DFT results

We ran r2SCAN meta-GGA on IrSi3As2 (space group P1) and found that its total (electronic + ionic) dielectric constant is 19.9. When aluminate sodalite Cd₄Al₆O₁₂S is calculated with r2SCAN meta-GGA, the total (electronic + ionic) dielectric constant is 6.7.